When Cs2Ba(O2)2 (space group No. 122) is calculated with r²SCAN, the ρ is 4.84 g/cc, the E_compound − E_competing phases is -3 meV atom⁻¹ and the cohesion energy is 3.66 eV atom⁻¹.